[PBEsol] Ge-doped wurtzite Al₀.₇₅Sc₀.₂₅N with Ge on 6.25% of cation sites and charge-compensating vacancies on 2.08% of cation sites, zero stress, one Al₃₂Sc₁₂Ge₃N₄₈ special quasirandom structure (SQS) (remark: the same calculation in r2SCAN+rVV10 missed its lab check): high-frequency dielectric constant perpendicular to the c axis = 5.29, ε_∞,∥ = 5.56
[r²SCAN on HSE06 geometries] alpha-Al₂O₃ in R3̄c, Zr incorporated on the Al sublattice, charge 0, spin 1/2, about C1 symmetry, nucleus: Al with 6 O at 1.83 to 1.98 Å, 3.64 Å from the atom with the most spin (remark: the isotropic part lacks core polarization): isotropic hyperfine parameter a for ²⁷Al = 20.1 MHz, ²⁷Al anisotropic hyperfine constant b (A∥ = a + 2b) = 0.96 MHz
[ωB97X-D3(BJ)] product complex (PC) for the ligand exchange RhCl(PF₃)₂(g) + AlI₃(g) → RhI(PF₃)₂(g) + AlClI₂(g), S = 0: interatomic distance R(Rh-Cl) for the bond cleaved during the reaction = 3.49 Å, Rh-Cl MBO (bond broken on reaction) = 0.06, interatomic distance R(Al-I) for the bond cleaved during the reaction = 2.57 Å, Al-I MBO (bond broken on reaction) = 0.72, rhodium–iodine distance for the bond that the reaction forms = 2.67 Å, MBO(Rh–I) for the bond formed during the reaction = 0.62
[LAK on r²SCAN geometries] amorphous In₂O₃ (a-In₂O₃), In atom (bonded to 6 O; to 5 O without the defect; 2.79 Å from the defect) at interstitial H (charge -1; as a hydroxyl; nearest metals In at 2.5 Å, In at 2.5 Å, In at 2.6 Å, In at 2.8 Å and In at 2.8 Å) (remark: such values missed their lab check, which had only other elements; a learned potential made the glass; it may ionize in a larger cell; metals trap two of the electrons, and in HSE06 such forms are almost never as stable as charge +1; includes a lasting rearrangement of the glass): ¹¹⁵In NMR quadrupolar coupling parameter C_Q = 341 MHz
[HSE06 on r²SCAN geometries] amorphous In-Zn mixed oxide with a molar In-to-Zn ratio of 5:1, In atom (neighbours O at 1.97, 2.00, 2.03 and 2.22 Å; nearest metal In at 3.00 Å; 2.42 Å from the defect) at an O vacancy (charge +2; the missing O was bonded to 1 In and 2 Zn; nearest metals In at 2.4 Å, Zn at 2.4 Å, Zn at 2.7 Å, In at 3.6 Å and In at 3.7 Å) (remark: such values missed their lab check, which had only other elements; a learned potential made the glass): ¹¹⁵In NMR quadrupolar coupling parameter C_Q = 528 MHz, quadrupolar asymmetry parameter η_Q = 0.71
[r²SCAN-D4//ωB97X-D3(BJ)] gaseous Ni(CO)2(PF3), name: dicarbonyl(trifluorophosphine)nickel (remark: not checked against measurements; the double hybrid and the other functionals disagree): vertical ionization potential = 8.98 eV, AIE = 8.47 eV
[HSE06] diamond cubic Si in Fd-3m, Ge on Si's site next to interstitial H, charge 0, spin 1/2, about C3v symmetry, nucleus: Si with 4 Si at 2.34 to 2.36 Å, 8.15 Å from the atom with the most spin, mean of 3 alike (remark: this charge is never the stable one; probably depends on the cell's size; the isotropic part lacks core polarization): ²⁹Si A-tensor principal component of least magnitude = -22.8 MHz, ²⁹Si hyperfine parameter A_2 (principal values ordered by magnitude) = -23.3 MHz, ²⁹Si principal hyperfine coupling constant of largest magnitude = -25.2 MHz
[PBEsol] Li/V co-substituted wurtzite AlN with cation-site fractions of 4.17% Li and 4.17% V, zero stress, one Al₄₄Li₂V₂N₄₈ special quasirandom structure (SQS) (remark: not checked against measurements): a-axis lattice parameter = 3.124 Å, c-axis lattice constant = 4.976 Å